Computed values

crystal & symmetry & system & method & remark & result \\
\hline
HfRu2FeC & P2/m & Zr substituting for Hf, 1 in 6 & r²SCAN & - & substitution energy E$_{sub}$ 0.14 eV \\
CrCu$_{2}$Se$_{4}$ & No. 121 & - & r²SCAN0 & - & theoretical width of the largest electronic gap close to E$_{F}$ 1.703 eV; theoretical energy gap between occupied and unoccupied states 1.703 eV \\
CoLa$_{2}$Ba & No. 160 & - & HSE06 & - & theoretical energy gap 0.00 eV \\
ZrTiV2Mo4N8 & C2/m & - & PBEsol & - & cell volume per atom 9.7 Å^3/atom \\
ordered Zr$_{0.5}$Ti$_{0.5}$I$_{2}$ & No. 8 & two-dimensional crystal, 2-layer & HSE06+D3 & - & E$_{vac}$ − E$_{CBM}$ 3.86 eV \\
InAg$_{3}$Mg$_{2}$ & No. 65 & (010) face, film thickness 13.9 Å & PBEsol & - & work function φ 4.23 eV \\
Sr2AlBiO6 & P21/c & neutral Bi vacancy, 40-atom cell & r²SCAN & doubtful: two programs disagree under PBEsol & total spin magnetic moment of the cell 5 μ_B \\
K2TeBr4I2 & C2/m & neutral I vacancy, 36-atom cell & DD-PBE0 & - & theoretical width of the largest electronic gap close to E$_{F}$ 2.060 eV; theoretical energy gap between occupied and unoccupied states 2.060 eV; total spin magnetic moment of the cell 1 μ_B; maximum atom-resolved spin moment 0.353 μ_B \\
Sc5As4Se & Immm & (010) surface, 5.4 Å film & BEEF-vdW & doubtful: it includes the strain energy of another functional's geometry & surface energy per unit area 0.65 J/m² \\
VAg$_{3}$SSe$_{3}$ & No. 160 & phosphorus-for-sulfur substitution, substitution level 1/4 & MACE-MPA-0+D3(BJ) (machine-learned potential) & - & substitution energy E$_{sub}$ 1.37 eV \\
TlLiKSb & No. 160 & - & LDA & doubtful: it includes the strain energy of another functional's geometry & formation energy -0.38 eV/atom \\
Ga$_{3}$PtBa & No. 107 & neutral platinum vacancy, cell size N$_{atoms}$ = 25 & HSE06 & - & N(E) within ~0.4 eV of E$_{F}$ 0.390 states/eV per atom \\